1. Nb2CrFe3 in R-3m, Sb substituting for Cr, 1 in 4: mTASK (remark: doubtful) average DOS within approximately ±0.4 eV of the Fermi level 0.716 states/eV per atom, spin polarisation of the electronic states near the Fermi level -2.52 %, M_tot per cell 26.08 μB, highest spin magnetic moment among all atomic sites 2.664 μB
2. Sr2P in Fd-3m: MACE-MPA-0 (machine-learned potential) (remark: without LO-TO splitting) highest Γ-point phonon frequency 239 cm^-1
3. ordered Al2Te2.5S0.5 in Cm: r2SCAN+D4 computed band-gap energy 1.9 eV
4. Ta3Mn in Pm-3n, neutral Mn vacancy (V_Mn), 32-atom supercell: PBEsol average DOS within approximately ±0.4 eV of the Fermi level 1.016 states/eV per atom
5. TiFe4Zn in F-43m, substitutional Ag impurity at the Zn site (Ag_Zn), sublattice concentration 1/4: r²SCAN (remark: doubtful) cell length a 6.796 angstrom, mean distance between the dopant and its 16 nearest neighbours 2.883 angstrom, relative change in mean atomic volume 1.479 %
6. Ni2B in Pnma: r²SCAN E_form -0.3 eV/atom; vs measured: Ni2B (tetragonal, I4/mcm): formation enthalpy = -63.8 kJ/mol (298 K)
7. Fr2Te3 in Cmc2_1: r2SCAN+D4 conduction-band effective mass 0.40 m0
8. NbMo3S4Se4, isolated sheet: HSE06 work function Φ 5.8 eV
9. TiIrZnGa in F-43m: MACE-MPA-0 (machine-learned potential) (remark: without LO-TO splitting) highest Γ-point phonon frequency 225 cm^-1
10. RhCo3PtAg in Cm, In substituting for Ag, 1 in 6: r²SCAN average DOS within approximately ±0.4 eV of the Fermi level 0.815 states/eV per atom, spin polarisation of the electronic states near the Fermi level -60.66 %, highest spin magnetic moment among all atomic sites 2.135 μB
11. Hf4ZnN3 in P6_3/mmc, substitutional F impurity at the N site (F_N) (site 2 of 2), sublattice concentration 1/18: r²SCAN average DOS within approximately ±0.4 eV of the Fermi level 0.324 states/eV per atom
12. ZrS2, isolated sheet: r2SCAN+rVV10 electron affinity (EA) 5.3 eV
13. La3CuO6 in P2/m, (110) surface, 9.5 Å film: HSE06 mean distance to the closest neighbouring atom 2.072 angstrom, vertical distance between the film's topmost and bottommost nuclei 8.084 angstrom, shortest interatomic distance 1.820 angstrom
14. Sc3Au2Cu in P-3m1, substitutional Hf impurity at the Sc site (Hf_Sc) (next to 4 Au and 4 Cu), dopant: Hf, 5.56%: HSE06 average DOS within approximately ±0.4 eV of the Fermi level 0.496 states/eV per atom
15. Cd2SnBr6 in C2/m: r²SCAN computed largest gap near E_F 2.559 eV, computed E_LUMO − E_HOMO 2.559 eV
16. AgNiS2 in P63/mmc, (11-20) surface, 5.0 Å film: MACE-MPA-0 (machine-learned potential) specific surface energy 0.4 J m-2
17. Y3Sn7 in Cmmm, (100) surface, 6.5 Å film: r²SCAN work function Φ 3.9 eV
18. YSc6GaN8 in Pmm2, substitutional P impurity at the N site (P_N) (site 4 of 8), sublattice concentration 1/16: DD-r2SCANH computed largest gap near E_F 0.753 eV, computed E_LUMO − E_HOMO 0.753 eV
19. Ti2Sn in P63/mmc, Mg substituting for Ti (11-fold site), 1 in 24: PBEsol average DOS within approximately ±0.4 eV of the Fermi level 0.958 states/eV per atom
20. AgAl in R-3m, substitutional Cd impurity at the Al site (Cd_Al) (next to 3 Ag and 9 Al), sublattice concentration 1/16: PBEsol substitution energy E_sub 0.5 eV
21. Ga2Al4AsSb5 in P3m1, neutral Ga-on-Al antisite defect (Ga_Al) (site 3 of 4), 36-atom supercell: PBEsol computed E_LUMO − E_HOMO 0.040 eV
22. K2Pd2CoS4 in Fmmm, (110) facet, 5.3 Å slab: LDA magnetic moment per atom 0.2 Bohr magnetons per atom
23. FeN2 in Pnnm: MS1 (remark: doubtful: it includes the strain energy of another functional's geometry) E_form 0.2 eV/atom
24. Ca3Mg2Au3 in P6_3/mcm, neutral Au-on-Mg antisite defect (Au_Mg), 32-atom cell, chemical potentials of the pure elements: AM05 (remark: doubtful: it includes the strain energy of another functional's geometry) ΔE_f -0.1 eV
25. MgTeMoO6 in P2_12_12: HISS+SOC computed band-gap energy 4.7 eV
26. LaTiNi2Ge2 in P-3m1, (11-20) surface, 4.1 Å film: r²SCAN average DOS within approximately ±0.2 eV of the Fermi level 0.840 states/eV per atom
27. Y2IrNi in Amm2, (010) facet, 7.7 Å slab: r2SCAN+rVV10 average DOS within approximately ±0.2 eV of the Fermi level 0.646 states/eV per atom
28. IrNi3CuAl5 in P4mm, (110) surface, 8.2 Å film: PBEsol computed band-gap energy 0.0 eV
29. IrBiO4 in P2_1/c: N12 average DOS within approximately ±0.4 eV of the Fermi level 0.584 states/eV per atom
30. Y3Rh in Pnma, (100) facet, 3.5 Å slab: PBEsol specific surface energy 1.3 J m-2
31. Cd3Hg2S2Te3 in R3m, (11-20) surface, 6.6 Å film: mBEEF (remark: doubtful: it includes the strain energy of another functional's geometry) specific surface energy 0.2 J m-2
32. Li2O in P4_2/mnm, (001) facet, 9.2 Å slab: HSE06 ionisation energy 5.8 eV